Simulation summary

When La2IrZn16 (space group R3m) is calculated with r²SCAN, the reflectance at 450 nm is 61 %, the reflectance at 550 nm is 63 %, the reflectance at 633 nm is 63 % and the reflectance at 650 nm is 63 %.
We ran r²SCAN on L12 Cu₃Al and found that its reflectance at 450 nm is 51 %, its reflectance at 550 nm is 33 %, its reflectance at 633 nm is 89 % and its reflectance at 650 nm is 91 %.
When Y₄AuS₃ (space group Cmmm) is calculated with r²SCAN, the reflectance at 450 nm is 37 %, the reflectance at 550 nm is 44 %, the reflectance at 633 nm is 47 % and the reflectance at 650 nm is 47 %.
We ran r²SCAN on Mg₃In₄Bi (space group C2/m) and found that its reflectance at 450 nm is 83 %, its reflectance at 550 nm is 83 %, its reflectance at 633 nm is 84 % and its reflectance at 650 nm is 85 %.
We ran r²SCAN on PdAg₄Au₂ (space group Cmmm) and found that its reflectance at 450 nm is 49 %, its reflectance at 550 nm is 58 %, its reflectance at 633 nm is 68 % and its reflectance at 650 nm is 69 %.
When TaNbPd₂B₂ (space group Amm2) is calculated with r²SCAN, the reflectance at 450 nm is 52 %, the reflectance at 550 nm is 55 %, the reflectance at 633 nm is 54 % and the reflectance at 650 nm is 54 %.
When half-Heusler MgPdSb (space group F-43m) is calculated with r²SCAN, the reflectance at 450 nm is 26 %, the reflectance at 550 nm is 5 %, the reflectance at 633 nm is 65 % and the reflectance at 650 nm is 71 %.
We ran r²SCAN on YSc₂Zr₃N₆ (space group C2/m) and found that its reflectance at 450 nm is 10 %, its reflectance at 550 nm is 57 %, its reflectance at 633 nm is 83 % and its reflectance at 650 nm is 85 %.
We ran r²SCAN on Rh3Sn (space group P63/mmc) and found that its reflectance at 450 nm is 60 %, its reflectance at 550 nm is 64 %, its reflectance at 633 nm is 64 % and its reflectance at 650 nm is 65 %.
We ran r²SCAN on La₂Au₄ZnSi₃ (space group P4̄m2) and found that its reflectance at 450 nm is 52 %, its reflectance at 550 nm is 51 %, its reflectance at 633 nm is 47 % and its reflectance at 650 nm is 47 %.
We ran r²SCAN on BaSrAg₂ (space group Amm2) and found that its reflectance at 450 nm is 53 %, its reflectance at 550 nm is 49 %, its reflectance at 633 nm is 56 % and its reflectance at 650 nm is 57 %.
When ScNiIrAl (space group F4̄3m) is calculated with r²SCAN, the reflectance at 450 nm is 37 %, the reflectance at 550 nm is 37 %, the reflectance at 633 nm is 45 % and the reflectance at 650 nm is 48 %.
We ran r²SCAN on Y3Co3Si7 (space group Amm2) and found that its reflectance at 450 nm is 48 %, its reflectance at 550 nm is 51 %, its reflectance at 633 nm is 55 % and its reflectance at 650 nm is 56 %.
We ran r²SCAN on Ba₂Pd₁₂Si₇ (space group P6̄) and found that its reflectance at 450 nm is 47 %, its reflectance at 550 nm is 52 %, its reflectance at 633 nm is 60 % and its reflectance at 650 nm is 61 %.
When SrGaBi2 (space group P4/nmm) is calculated with r²SCAN+rVV10, the reflectance at 450 nm is 59 %, the reflectance at 550 nm is 56 %, the reflectance at 633 nm is 52 % and the reflectance at 650 nm is 51 %.
When Ta₄SnB₃ (space group P6₃/mmc) is calculated with r²SCAN, the reflectance at 450 nm is 48 %, the reflectance at 550 nm is 49 %, the reflectance at 633 nm is 46 % and the reflectance at 650 nm is 47 %.